Calculated properties

Task: estimate the TM result for the (010) surface of Rb2SrSn2Se4 in C2/m (8.4 Å film) (remark: doubtful: it includes the strain energy of another functional's geometry).
Answer: surface formation energy 0.4 J/m²

Q: What does r²SCAN give for Nb substituting for Mo (8-fold site) in V4Mo3Co in P4/mmm (1 in 12)?
A: The density of electronic states g(E) within roughly 0.4 eV on either side of the Fermi level is 0.833 states/eV per atom, the spin polarization near the Fermi level is 19.81 %, the total magnetic moment per cell is 5.387 μB and the largest single-site spin moment (m_max) is 1.517 μB.

Q: What does GFN1-xTB (tight binding) give for α-O3Ti2?
A: The density of electronic states g(E) within roughly 0.4 eV on either side of the Fermi level is 1.633 states/eV per atom.

Q: What does r²SCAN give for substitutional nickel on the platinum site (Ni_Pt) (site 3 of 4) in tetragonal HfPt9Zn2 in P4/mmm (1 in 18)?
A: The substitution energy E_sub is 0.3 eV.